DFT results

Q: What does HISS give for O vacancy with added N near the amorphous HfO2/amorphous In2O3 interface (in the amorphous HfO2, 2.0 Å away from interface 1) (remark: one site in one model; a metastable level in HSE06; the same calculation in HSE06 missed its lab check)?
A: The transition level above valence band of amorphous In2O3 (0/-1) is 2.38 eV.